Relaxed structures from a DFT study of Se on O's site in Zn2SnO4 (P4122)

They can include metastable forms and reference structures, such as a clean host or a free molecule. Learned potentials proposed many of the starting structures, and made any amorphous part.

A periodic cell (O159SeSn40Zn80, charge +4), relaxed in r2SCAN with forces of up to 0.11 eV/Å left:
280
Lattice="6.133 12.266 -8.6148 6.133 12.266 8.6148 12.266 -6.133 -8.6148" pbc="T T T"
Zn 17.066 6.094 -15.27
O 18.327 7.662 -15.115
O 16.9 3.244 -13.027
O 16.785 9.305 -13.036
Sn 15.348 4.605 -12.916
O 14.077 6.19 -12.861
Zn 18.404 10.846 -12.919
O 13.974 9.202 -12.813
O 17.004 6.114 -12.746
Zn 15.69 7.785 -12.502
Se 17.622 6.334 -11.032
O 15.169 4.536 -10.851
O 12.338 4.579 -10.853
O 12.308 10.726 -10.856
O 15.184 10.675 -10.858
Zn 13.637 -0.006 -10.761
Sn 13.669 3.041 -10.755
O 18.459 10.598 -10.814
Zn 19.769 12.308 -10.803
O 12.311 1.557 -10.705
O 15.199 1.597 -10.672
Zn 13.605 6.134 -10.719
O 12.31 7.702 -10.701
Sn 13.643 9.236 -10.71
O 18.455 13.828 -10.712
O 21.319 13.844 -10.693
O 15.113 7.727 -10.639
Zn 10.71 4.566 -9.686
Zn 10.692 10.718 -9.699
Zn 16.818 10.686 -9.679
Zn 16.493 4.515 -9.402
Zn 12.283 -4.731 -8.658
O 13.811 0.054 -8.665
O 13.864 2.944 -8.691
O 7.728 9.044 -8.712
O 13.857 9.079 -8.659
O 7.704 12.34 -8.677
O 13.84 12.328 -8.678
O 19.971 12.302 -8.703
O 19.983 15.189 -8.686
Zn 12.251 1.371 -8.598
Sn 15.312 1.403 -8.587
O 10.723 6.181 -8.562
O 13.883 6.172 -8.649
Zn 12.279 7.487 -8.597
Sn 9.224 7.555 -8.633
Sn 15.333 7.593 -8.569
O 10.704 12.326 -8.564
O 16.836 12.308 -8.573
Zn 12.276 13.644 -8.62
Zn 18.397 13.634 -8.619
Sn 15.343 13.701 -8.622
Sn 21.466 13.689 -8.634
O 10.698 0.047 -8.541
O 10.7 2.921 -8.526
O 16.871 6.21 -8.47
O 16.906 8.994 -8.538
O 10.709 9.058 -8.548
O 16.838 15.193 -8.534
Zn 18.481 7.517 -8.345
Zn 7.759 10.701 -7.625
Zn 19.953 16.838 -7.551
Zn 13.824 -1.566 -7.548
Zn 7.703 4.57 -7.542
Zn 13.807 4.562 -7.485
Zn 13.834 10.744 -7.517
Zn 19.959 10.753 -7.502
O 9.358 7.71 -6.558
O 15.489 13.845 -6.553
O 21.597 13.866 -6.553
O 9.376 -4.6 -6.515
Sn 10.852 -3.058 -6.493
Zn 10.899 0.001 -6.452
O 9.342 1.566 -6.536
O 12.207 1.562 -6.506
O 15.467 1.559 -6.521
Sn 10.827 3.061 -6.453
Zn 10.883 6.123 -6.457
O 6.089 7.71 -6.519
O 12.228 7.683 -6.52
O 15.483 7.726 -6.515
Sn 4.697 9.178 -6.517
Sn 10.867 9.185 -6.489
O 6.087 10.692 -6.51
Zn 10.909 12.271 -6.483
Zn 17.021 12.275 -6.462
O 9.346 13.84 -6.541
O 12.215 13.833 -6.514
O 18.351 13.83 -6.53
Sn 10.848 15.335 -6.476
Sn 16.982 15.335 -6.467
Zn 16.981 18.378 -6.483
O 9.338 -1.589 -6.382
O 12.228 -1.582 -6.38
O 15.48 4.544 -6.365
O 6.081 4.576 -6.409
O 9.336 4.551 -6.373
O 12.198 4.561 -6.393
Zn 16.994 6.136 -6.365
O 18.346 7.708 -6.397
Sn 16.964 9.217 -6.423
O 9.351 10.668 -6.4
O 12.212 10.705 -6.403
O 15.483 10.694 -6.376
O 18.345 10.702 -6.407
O 12.218 16.835 -6.415
O 15.49 16.83 -6.386
O 18.376 16.842 -6.373
O 21.681 16.889 -6.348
Zn 19.849 19.949 -5.567
Zn 7.693 1.566 -5.392
Zn 13.81 1.557 -5.369
Zn 7.72 7.623 -5.427
Zn 13.82 7.695 -5.355
Zn 7.703 13.812 -5.407
Zn 13.845 13.83 -5.397
Zn 19.948 13.801 -5.4
Zn 6.314 10.702 -4.566
O 4.556 3.221 -4.388
O 10.687 3.2 -4.385
O 16.824 3.206 -4.359
O 4.573 6.094 -4.369
O 10.696 6.064 -4.366
O 10.714 9.31 -4.405
O 16.826 9.355 -4.369
Sn 9.28 10.793 -4.354
O 10.718 12.208 -4.357
O 16.844 12.215 -4.367
O 10.695 15.484 -4.403
O 16.844 15.473 -4.398
O 16.877 18.341 -4.372
O 10.73 18.352 -4.378
Sn 9.199 -1.406 -4.317
Zn 6.104 -1.349 -4.312
O 7.681 -0.078 -4.268
O 10.727 -0.082 -4.341
Sn 9.197 4.689 -4.305
Sn 15.32 4.69 -4.288
Zn 6.137 4.755 -4.305
Zn 12.261 4.752 -4.301
O 13.828 6.07 -4.251
O 16.824 6.062 -4.325
Sn 15.341 10.847 -4.296
Zn 12.305 10.887 -4.324
Zn 18.401 10.901 -4.289
O 7.731 12.144 -4.26
O 13.843 12.22 -4.254
Sn 9.234 16.996 -4.34
Zn 12.3 17.024 -4.322
Sn 15.356 16.964 -4.31
Zn 18.41 17.022 -4.308
O 13.863 18.339 -4.258
O 13.825 -0.089 -4.242
O 7.703 3.203 -4.224
O 13.838 3.197 -4.213
O 7.701 6.076 -4.239
O 7.738 9.32 -4.219
O 13.848 9.351 -4.224
O 19.983 9.37 -4.214
O 19.969 12.222 -4.246
O 7.733 15.427 -4.166
O 13.863 15.472 -4.227
O 19.981 15.471 -4.227
Zn 10.819 13.85 -3.293
Zn 4.579 1.571 -3.228
Zn 10.706 1.565 -3.235
Zn 4.565 7.672 -3.214
Zn 10.738 7.659 -3.239
Zn 16.847 7.7 -3.226
Zn 16.835 13.828 -3.241
Zn 10.718 19.946 -3.216
Zn 16.841 19.965 -3.246
O 9.074 10.678 -2.255
Zn 7.522 0.024 -2.158
Sn 7.564 3.071 -2.152
O 2.929 4.576 -2.229
O 6.191 4.581 -2.209
O 9.052 4.56 -2.237
O 12.323 4.575 -2.2
O 15.18 4.558 -2.224
Zn 7.506 6.126 -2.153
Zn 13.647 6.135 -2.157
Sn 7.629 9.172 -2.165
Sn 13.709 9.207 -2.155
O 12.332 10.706 -2.218
O 15.192 10.701 -2.23
O 18.458 10.705 -2.198
O 5.99 10.783 -2.208
Zn 7.927 12.315 -2.225
Zn 13.66 12.276 -2.152
Sn 13.733 15.334 -2.157
O 12.361 16.834 -2.22
O 15.224 16.82 -2.243
O 9.15 16.894 -2.242
Zn 13.677 18.398 -2.161
Sn 13.71 21.455 -2.167
O 2.932 1.591 -2.074
O 6.194 1.571 -2.103
O 9.06 1.576 -2.078
Sn 13.691 3.075 -2.144
O 9.081 7.708 -2.076
O 12.333 7.705 -2.098
O 15.19 7.716 -2.081
O 18.472 7.71 -2.116
O 6.19 7.78 -2.107
Sn 19.842 9.214 -2.149
O 12.339 13.844 -2.088
O 15.207 13.838 -2.064
O 9.103 13.905 -2.067
Sn 7.739 15.468 -2.117
O 12.338 19.954 -2.1
O 15.208 19.971 -2.085
Zn 4.575 4.575 -1.082
Zn 10.697 4.57 -1.089
Zn 16.85 4.56 -1.127
Zn 10.771 10.697 -1.055
Zn 16.838 10.723 -1.087
Zn 10.804 16.871 -1.056
O 7.683 12.354 -0.159
O 1.574 2.924 -0.077
O 7.719 2.929 -0.086
O 7.685 6.21 -0.068
O 7.704 9.109 -0.123
O 13.845 9.058 -0.074
O 13.828 12.327 -0.051
O 7.66 15.145 -0.104
O 13.849 15.19 -0.083
O 13.852 18.452 -0.057
Sn 3.078 1.44 -0.008
O 4.57 6.196 0.047
O 10.688 6.186 0.044
O 13.838 6.198 -0.033
O 16.838 6.207 -0.027
Zn 6.127 7.514 0.001
Zn 12.248 7.499 -0.036
Sn 9.196 7.561 -0.001
Sn 15.33 7.575 -0.025
O 10.697 12.325 0.048
Sn 9.234 13.708 0.043
Zn 12.287 13.657 0.006
Sn 15.339 13.693 0.007
Zn 12.29 19.764 -0.016
O 4.56 2.929 0.079
O 4.547 9.02 0.135
O 10.668 9.068 0.07
O 16.823 9.055 0.077
O 10.668 15.216 0.09
O 10.714 18.47 0.071
O 10.681 21.329 0.056
Zn 7.697 4.572 1.065
Zn 7.67 10.71 1.084
Zn 13.825 10.716 1.071
O 12.137 7.69 2.041
Zn 4.783 6.132 2.139
O 6.09 7.703 2.092
O 9.317 7.729 2.055
Sn 10.798 9.22 2.137
O 12.199 13.838 2.094
O 9.322 13.86 2.08
O 3.204 4.547 2.227
Sn 4.703 9.176 2.208
O 6.064 10.704 2.206
O 9.323 10.718 2.22
O 12.211 10.685 2.22
Zn 10.904 12.274 2.17
Sn 10.84 15.349 2.168
O 9.337 16.831 2.239
Zn 10.902 18.403 2.155
Zn 7.693 7.686 3.236
Zn 7.727 13.847 3.316
O 10.703 9.354 4.207
O 10.684 12.226 4.243
Sn 9.195 10.839 4.306
Zn 6.138 10.887 4.322
Sn 9.206 16.985 4.318
O 7.718 9.34 4.38
O 7.697 12.205 4.372
O 6.212 10.695 6.406
O 9.065 10.685 6.372
Zn 7.519 12.271 6.458

A periodic cell (O159SeSn40Zn80, charge +1, atomic moments summing to 0.8 μB), relaxed in r2SCAN with forces of up to 0.19 eV/Å left:
280
Lattice="6.133 12.266 -8.6148 6.133 12.266 8.6148 12.266 -6.133 -8.6148" pbc="T T T"
Zn 17.022 6.112 -15.122
O 18.32 7.714 -15.122
O 16.763 6.024 -13.081
O 16.755 9.372 -13.076
O 16.82 3.191 -13.012
Sn 15.291 4.637 -12.962
O 13.844 6.081 -12.886
Zn 18.403 10.887 -12.916
O 13.848 9.321 -12.838
O 20.011 9.366 -12.827
Zn 16.232 7.692 -12.265
O 15.196 4.551 -10.878
O 15.183 10.668 -10.871
Zn 13.64 0 -10.77
Sn 13.696 3.065 -10.765
O 12.32 4.565 -10.832
Zn 13.592 6.133 -10.772
Se 18.136 7.515 -10.829
Sn 13.636 9.22 -10.76
O 12.298 10.725 -10.829
O 18.492 10.732 -10.811
Zn 19.785 12.306 -10.786
O 12.324 1.566 -10.715
O 15.191 1.578 -10.688
O 12.277 7.709 -10.708
O 15.061 7.688 -10.698
Sn 19.945 9.291 -10.738
O 18.45 13.839 -10.716
O 21.325 13.845 -10.689
Zn 10.699 4.576 -9.699
Zn 16.842 4.574 -9.703
Zn 10.685 10.714 -9.689
Zn 16.836 10.714 -9.715
O 13.832 0.06 -8.67
O 13.845 2.929 -8.7
O 13.827 6.188 -8.669
O 7.707 9.055 -8.699
O 13.845 9.063 -8.698
O 7.69 12.324 -8.663
O 13.831 12.319 -8.674
O 19.974 12.318 -8.675
O 19.971 15.181 -8.701
Zn 12.263 -4.757 -8.615
O 10.706 0.056 -8.562
Zn 12.268 1.375 -8.616
Sn 15.334 1.431 -8.618
O 10.697 6.188 -8.563
Zn 12.26 7.504 -8.612
Sn 9.198 7.562 -8.62
Sn 15.323 7.559 -8.618
O 10.691 12.325 -8.556
O 16.831 12.314 -8.568
Zn 12.263 13.64 -8.616
Zn 18.401 13.633 -8.619
Sn 15.333 13.694 -8.621
Sn 21.47 13.698 -8.618
O 10.69 2.928 -8.536
O 16.817 6.172 -8.506
O 16.834 9.038 -8.544
O 10.684 9.062 -8.536
O 16.822 15.187 -8.538
Zn 18.481 7.439 -8.379
Zn 19.944 16.829 -7.555
Zn 13.825 -1.556 -7.543
Zn 7.69 4.569 -7.545
Zn 13.816 4.57 -7.542
Zn 7.682 10.698 -7.548
Zn 13.813 10.708 -7.542
Zn 19.965 10.728 -7.516
O 9.326 -4.535 -6.55
O 9.341 7.709 -6.55
O 15.473 13.835 -6.551
Sn 10.824 -3.033 -6.515
Zn 10.896 0.011 -6.459
O 9.342 1.577 -6.548
O 12.209 1.572 -6.517
O 15.474 1.577 -6.549
Sn 10.832 3.071 -6.466
Zn 10.884 6.13 -6.463
O 6.08 7.691 -6.517
O 12.206 7.697 -6.52
O 15.463 7.719 -6.546
Sn 4.709 9.187 -6.469
Sn 10.835 9.196 -6.471
Sn 16.946 9.208 -6.452
Zn 10.886 12.267 -6.464
Zn 17.02 12.264 -6.465
O 9.325 13.845 -6.534
O 12.202 13.828 -6.516
O 18.34 13.823 -6.524
O 21.609 13.829 -6.547
Sn 10.831 15.331 -6.465
Sn 16.966 15.325 -6.468
Zn 17.007 18.383 -6.471
O 12.212 -1.558 -6.401
O 9.324 -1.547 -6.407
O 15.458 4.548 -6.369
O 6.08 4.567 -6.402
O 9.334 4.554 -6.381
O 12.205 4.569 -6.408
Zn 16.957 6.123 -6.414
O 18.327 7.695 -6.437
O 6.079 10.693 -6.396
O 9.333 10.686 -6.39
O 12.201 10.701 -6.408
O 15.463 10.69 -6.383
O 18.334 10.69 -6.412
O 12.207 16.828 -6.411
O 15.468 16.813 -6.387
O 18.338 16.828 -6.409
O 21.586 16.777 -6.409
Zn 7.696 1.566 -5.396
Zn 13.827 1.561 -5.394
Zn 7.698 7.677 -5.397
Zn 13.814 7.688 -5.382
Zn 7.672 13.842 -5.373
Zn 13.828 13.82 -5.397
Zn 19.959 13.805 -5.4
Zn 19.911 19.959 -5.429
O 10.701 -0.065 -4.358
O 4.554 3.2 -4.377
O 10.687 3.206 -4.395
O 16.819 3.206 -4.391
O 4.566 6.067 -4.361
O 10.696 6.072 -4.367
O 10.687 9.335 -4.4
O 16.812 9.341 -4.389
O 10.685 12.202 -4.361
O 16.831 12.205 -4.367
O 10.691 15.477 -4.394
O 16.822 15.469 -4.399
O 16.827 18.337 -4.371
O 10.716 18.351 -4.373
Zn 6.117 -1.37 -4.312
Sn 9.17 -1.401 -4.335
O 13.838 -0.052 -4.256
O 7.674 -0.049 -4.257
Sn 9.196 4.697 -4.311
Sn 15.321 4.688 -4.298
Zn 6.133 4.758 -4.303
Zn 12.261 4.757 -4.31
O 7.699 6.073 -4.25
O 13.829 6.071 -4.254
O 16.819 6.068 -4.346
Sn 9.199 10.814 -4.335
Sn 15.325 10.838 -4.309
Zn 6.117 10.892 -4.29
Zn 12.262 10.892 -4.311
Zn 18.396 10.89 -4.306
O 13.825 12.209 -4.258
O 19.964 12.2 -4.257
Sn 9.217 16.992 -4.33
Zn 12.272 17.017 -4.313
Sn 15.329 16.958 -4.317
Zn 18.386 17.026 -4.314
O 13.833 18.336 -4.258
O 7.708 3.202 -4.228
O 13.837 3.199 -4.22
O 7.715 9.331 -4.234
O 13.839 9.34 -4.23
O 19.974 9.339 -4.216
O 7.697 12.21 -4.217
O 19.945 15.447 -4.229
O 13.843 15.464 -4.23
Zn 4.568 1.551 -3.218
Zn 10.709 1.563 -3.241
Zn 4.567 7.679 -3.232
Zn 10.714 7.688 -3.242
Zn 16.84 7.694 -3.229
Zn 10.728 13.829 -3.247
Zn 16.847 13.827 -3.24
Zn 10.71 19.961 -3.236
Zn 16.812 19.951 -3.239
Zn 7.511 0.002 -2.153
Sn 7.563 3.055 -2.159
Sn 13.691 3.07 -2.15
O 9.055 4.547 -2.24
O 2.921 4.555 -2.231
O 6.187 4.553 -2.208
O 12.32 4.569 -2.21
O 15.186 4.554 -2.23
Zn 13.637 6.132 -2.158
Sn 7.566 9.141 -2.176
Sn 13.699 9.198 -2.162
O 9.092 10.648 -2.241
O 6.222 10.662 -2.206
O 12.327 10.7 -2.214
O 15.188 10.69 -2.241
O 18.456 10.7 -2.21
Zn 13.644 12.267 -2.157
Sn 13.709 15.325 -2.159
O 12.338 16.827 -2.212
O 15.197 16.818 -2.246
O 9.125 16.862 -2.239
Zn 13.644 18.396 -2.158
Sn 13.687 21.459 -2.153
O 2.918 1.574 -2.063
O 6.187 1.559 -2.098
O 9.059 1.567 -2.078
Zn 7.506 6.107 -2.145
O 6.183 7.668 -2.103
O 9.068 7.691 -2.075
O 12.322 7.701 -2.107
O 15.189 7.707 -2.075
O 18.454 7.697 -2.099
Sn 19.827 9.199 -2.145
Zn 7.748 12.125 -2.062
O 12.325 13.832 -2.099
O 15.2 13.838 -2.075
O 12.318 19.957 -2.099
O 15.179 19.971 -2.073
O 9.09 13.838 -2.04
Zn 4.57 4.573 -1.079
Zn 10.7 4.57 -1.086
Zn 16.834 4.571 -1.082
Zn 10.745 10.695 -1.058
Zn 16.834 10.719 -1.093
Zn 10.757 16.847 -1.057
O 1.566 2.925 -0.076
O 7.708 2.917 -0.089
O 7.695 6.184 -0.055
O 13.824 6.19 -0.057
O 7.712 9.048 -0.098
O 13.833 9.058 -0.09
O 13.836 12.323 -0.062
O 7.728 15.179 -0.052
O 13.846 15.188 -0.086
O 13.833 18.451 -0.057
Sn 3.058 1.433 0.008
O 4.568 6.192 0.048
O 10.697 6.184 0.048
O 16.825 6.193 0.05
Zn 6.132 7.505 -0.001
Zn 12.256 7.506 -0.015
Sn 9.197 7.553 -0.001
Sn 15.319 7.564 -0.008
O 7.762 12.299 0.003
Zn 12.283 13.642 0.006
Sn 9.245 13.706 0.035
Sn 15.339 13.695 -0.005
Zn 12.271 19.768 0
O 4.547 2.923 0.083
O 4.554 9.064 0.079
O 10.682 9.054 0.084
O 16.812 9.06 0.054
O 10.72 12.317 0.063
O 10.704 15.202 0.101
O 10.705 18.457 0.062
O 10.693 21.322 0.077
Zn 7.685 4.562 1.067
Zn 7.695 10.651 1.111
Zn 13.813 10.706 1.064
Zn 4.768 6.135 2.141
O 6.077 7.707 2.092
O 9.331 7.708 2.067
O 12.184 7.689 2.081
O 9.347 13.846 2.094
O 12.208 13.826 2.101
O 3.211 4.561 2.224
Sn 4.695 9.199 2.151
Sn 10.823 9.194 2.154
O 6.062 10.709 2.209
O 9.338 10.681 2.247
O 12.204 10.688 2.21
Zn 10.895 12.261 2.168
Sn 10.846 15.334 2.176
O 9.342 16.814 2.246
Zn 10.889 18.395 2.157
Zn 7.689 7.683 3.227
Zn 7.714 13.82 3.278
O 10.689 9.335 4.225
Sn 9.196 10.822 4.316
Zn 6.126 10.886 4.311
O 10.686 12.206 4.256
Sn 9.2 16.961 4.317
O 7.705 9.332 4.391
O 7.695 12.195 4.372
O 6.185 10.697 6.408
O 9.049 10.682 6.383
Zn 7.504 12.261 6.468

A periodic cell (O159SeSn40Zn80, charge +3, atomic moments summing to 0.8 μB), relaxed in r2SCAN:
280
Lattice="6.133 12.266 -8.6148 6.133 12.266 8.6148 12.266 -6.133 -8.6148" pbc="T T T"
Zn 17.023 6.094 -15.153
O 18.327 7.697 -15.123
O 16.774 6 -13.111
O 16.771 9.327 -13.05
O 16.832 3.183 -13.024
Sn 15.292 4.613 -13.003
O 13.885 6.101 -12.883
Zn 18.404 10.848 -12.919
O 13.859 9.309 -12.842
O 19.969 9.29 -12.756
Zn 16.055 7.649 -12.406
O 15.201 4.545 -10.911
O 15.181 10.672 -10.863
Zn 13.647 0.001 -10.766
Sn 13.691 3.059 -10.769
O 12.342 4.581 -10.828
Zn 13.618 6.136 -10.777
Sn 13.61 9.247 -10.77
O 18.478 10.622 -10.795
O 12.284 10.748 -10.838
Zn 19.779 12.292 -10.794
O 12.326 1.563 -10.714
O 15.206 1.594 -10.684
Se 17.882 7.267 -10.715
O 12.29 7.702 -10.696
O 15.051 7.735 -10.718
O 18.453 13.812 -10.724
O 21.326 13.832 -10.702
Zn 16.844 4.351 -9.881
Zn 10.706 4.569 -9.699
Zn 10.677 10.72 -9.678
Zn 16.821 10.734 -9.707
O 17.118 6.459 -9.243
O 13.835 0.062 -8.667
O 13.862 2.944 -8.702
O 13.963 6.195 -8.676
Sn 15.334 7.667 -8.657
O 7.725 9.041 -8.697
O 13.852 9.1 -8.697
O 7.701 12.324 -8.66
O 13.838 12.333 -8.677
O 19.975 12.305 -8.698
O 19.969 15.166 -8.708
Zn 12.27 -4.76 -8.616
O 10.715 0.05 -8.555
Zn 12.269 1.372 -8.614
Sn 15.331 1.431 -8.612
O 10.732 6.184 -8.567
Zn 12.285 7.485 -8.615
Sn 9.221 7.556 -8.623
O 10.703 12.332 -8.553
O 16.836 12.315 -8.561
Zn 18.404 13.636 -8.617
Zn 12.269 13.652 -8.617
Sn 15.341 13.705 -8.621
Sn 21.476 13.69 -8.632
O 10.707 2.924 -8.537
O 10.707 9.059 -8.542
O 16.886 9.051 -8.517
O 16.833 15.189 -8.537
Zn 18.668 7.586 -8.211
Zn 7.699 10.691 -7.564
Zn 19.936 16.821 -7.568
Zn 13.823 -1.559 -7.545
Zn 7.711 4.567 -7.54
Zn 13.842 4.574 -7.526
Zn 13.815 10.752 -7.527
Zn 19.987 10.776 -7.482
O 15.562 7.636 -6.604
O 9.367 7.703 -6.552
O 21.613 13.817 -6.558
O 9.327 -4.543 -6.536
Sn 10.834 -3.046 -6.511
Zn 10.901 0.008 -6.452
O 9.357 1.574 -6.544
O 12.22 1.563 -6.514
O 15.484 1.612 -6.548
Sn 10.848 3.069 -6.468
Zn 10.894 6.129 -6.463
O 6.094 7.681 -6.524
O 12.244 7.695 -6.544
Sn 4.716 9.169 -6.488
Sn 10.854 9.193 -6.48
Zn 10.899 12.272 -6.469
Zn 17.028 12.281 -6.455
O 9.337 13.845 -6.532
O 12.209 13.837 -6.512
O 15.484 13.834 -6.55
O 18.349 13.826 -6.526
Sn 10.837 15.336 -6.466
Sn 16.974 15.33 -6.466
Zn 17.004 18.378 -6.477
O 9.336 -1.562 -6.394
O 12.221 -1.572 -6.386
O 6.092 4.565 -6.407
O 9.354 4.554 -6.383
O 12.228 4.57 -6.416
O 15.514 4.622 -6.381
Sn 16.957 9.238 -6.425
O 6.087 10.679 -6.422
O 9.345 10.684 -6.399
O 12.21 10.704 -6.403
O 15.463 10.672 -6.377
O 18.351 10.699 -6.4
O 12.203 16.842 -6.408
O 15.473 16.815 -6.388
O 18.347 16.832 -6.402
O 21.589 16.757 -6.437
O 18.332 7.706 -6.342
Zn 17.004 6.182 -6.217
Zn 19.882 19.961 -5.457
Zn 13.832 1.544 -5.392
Zn 7.711 1.567 -5.393
Zn 7.711 7.667 -5.407
Zn 13.828 7.673 -5.386
Zn 7.692 13.813 -5.399
Zn 13.835 13.822 -5.396
Zn 19.964 13.801 -5.404
O 4.56 3.198 -4.376
O 10.702 3.204 -4.398
O 16.84 3.214 -4.404
O 4.584 6.063 -4.366
O 10.713 6.069 -4.374
O 10.701 9.328 -4.408
O 16.811 9.334 -4.377
Sn 9.218 10.811 -4.352
Zn 6.152 10.869 -4.361
O 10.695 12.199 -4.363
O 16.839 12.203 -4.368
O 10.681 15.469 -4.389
O 16.829 15.471 -4.397
O 10.709 18.344 -4.375
O 16.838 18.338 -4.372
Zn 6.118 -1.358 -4.323
Sn 9.182 -1.412 -4.327
O 7.686 -0.054 -4.259
O 10.721 -0.087 -4.34
Sn 9.209 4.696 -4.313
Sn 15.327 4.673 -4.279
Zn 6.153 4.751 -4.308
Zn 12.27 4.752 -4.313
O 13.848 6.066 -4.263
Sn 15.331 10.842 -4.297
Zn 12.277 10.882 -4.316
Zn 18.407 10.9 -4.281
O 13.831 12.207 -4.258
O 19.979 12.205 -4.252
Sn 9.218 16.971 -4.321
Zn 12.282 17.02 -4.312
Sn 15.335 16.958 -4.319
Zn 18.389 17.031 -4.312
O 13.841 18.338 -4.261
O 13.829 -0.088 -4.246
O 7.717 3.205 -4.228
O 13.853 3.188 -4.23
O 16.832 6.05 -4.245
O 7.712 6.076 -4.25
O 7.731 9.33 -4.245
O 13.864 9.321 -4.242
O 19.986 9.352 -4.202
O 7.703 12.207 -4.203
O 19.941 15.447 -4.234
O 13.847 15.464 -4.23
Zn 4.571 7.665 -3.25
Zn 10.766 13.82 -3.268
Zn 4.577 1.554 -3.208
Zn 10.708 1.563 -3.246
Zn 10.727 7.68 -3.25
Zn 16.849 7.71 -3.174
Zn 16.847 13.829 -3.242
Zn 16.819 19.947 -3.241
Zn 10.721 19.957 -3.237
Zn 7.519 0.023 -2.158
Sn 7.57 3.065 -2.158
Sn 13.688 3.055 -2.155
O 15.182 4.537 -2.222
O 2.935 4.566 -2.219
O 6.194 4.567 -2.207
O 9.061 4.554 -2.244
O 12.323 4.557 -2.218
Zn 7.512 6.11 -2.152
Zn 13.636 6.122 -2.153
Sn 7.607 9.139 -2.191
Sn 13.709 9.188 -2.165
O 6.251 10.685 -2.247
O 9.11 10.652 -2.25
O 12.343 10.693 -2.23
O 15.193 10.684 -2.238
O 18.463 10.702 -2.202
Zn 13.652 12.266 -2.151
Sn 13.721 15.322 -2.16
O 12.353 16.826 -2.22
O 15.21 16.814 -2.248
O 9.134 16.851 -2.227
Zn 13.669 18.392 -2.159
O 2.926 1.578 -2.061
O 6.195 1.571 -2.096
O 9.067 1.574 -2.078
O 6.186 7.703 -2.105
O 9.081 7.687 -2.079
O 12.329 7.695 -2.112
O 15.188 7.7 -2.067
O 18.475 7.702 -2.088
Sn 19.842 9.208 -2.13
Zn 7.787 12.134 -2.096
O 12.328 13.832 -2.09
O 15.205 13.831 -2.075
Sn 7.715 15.416 -2.077
O 12.331 19.948 -2.104
O 15.195 19.967 -2.075
Sn 13.7 21.449 -2.147
O 9.061 13.825 -2.046
Zn 4.586 4.577 -1.067
Zn 10.703 4.569 -1.088
Zn 16.836 4.564 -1.08
Zn 10.774 10.675 -1.069
Zn 16.837 10.718 -1.088
Zn 10.794 16.858 -1.054
O 1.576 2.925 -0.067
O 7.716 2.926 -0.088
O 7.697 6.19 -0.061
O 13.822 6.187 -0.057
O 7.718 9.065 -0.114
O 13.834 9.055 -0.09
O 13.85 12.319 -0.059
O 13.861 15.185 -0.086
O 13.857 18.445 -0.059
Sn 3.067 1.434 0.009
O 10.696 6.181 0.045
O 16.825 6.193 0.042
Zn 6.146 7.5 0
Zn 12.253 7.502 -0.026
Sn 9.202 7.552 -0.001
Sn 15.316 7.562 -0.001
O 7.756 12.332 -0.031
Zn 12.32 13.648 0.023
Sn 9.305 13.686 0.028
Sn 15.354 13.692 -0.003
O 7.751 15.18 -0.034
Zn 12.287 19.756 -0.005
O 4.553 2.93 0.088
O 4.573 6.206 0.062
O 4.554 9.085 0.07
O 10.682 9.053 0.079
O 16.813 9.054 0.06
O 10.752 12.298 0.057
O 10.715 15.2 0.096
O 10.713 18.453 0.062
O 10.701 21.308 0.065
Zn 7.687 4.565 1.069
Zn 7.711 10.661 1.096
Zn 13.82 10.702 1.063
O 6.084 7.742 2.083
O 9.328 7.714 2.062
O 12.171 7.686 2.068
Sn 4.709 9.234 2.14
Sn 10.819 9.198 2.149
O 6.039 10.788 2.146
O 9.349 13.843 2.084
O 12.215 13.825 2.105
O 3.195 4.549 2.242
Zn 4.775 6.154 2.154
O 9.336 10.689 2.242
O 12.209 10.684 2.21
Zn 10.912 12.26 2.181
Sn 10.858 15.335 2.18
Zn 10.898 18.392 2.154
O 9.353 16.811 2.253
Zn 7.695 7.682 3.228
Zn 7.781 13.828 3.349
O 10.693 9.334 4.221
Sn 9.202 10.819 4.32
O 10.683 12.213 4.255
Sn 9.216 16.966 4.329
O 7.7 9.338 4.387
Zn 6.143 10.853 4.35
O 7.693 12.182 4.378
O 6.198 10.685 6.43
O 9.054 10.677 6.383
Zn 7.51 12.256 6.48
